* BiSiSe3 (P-31m): HSE06+D3 net magnetization 0.00 μB/atom